In1 O3 Sb1 (R3m), at 3 GPa by DFT (r2SCAN) → lattice parameter a 5.923 Å, cell parameter along the c axis 7.517 Å, D_calc 6.207 g cm⁻³, average nearest-neighbour interatomic distance 2.012 Å, minimum distance from Sb to its nearest neighbors 1.996 Å, maximum distance from Sb to its first-shell neighbors 1.996 Å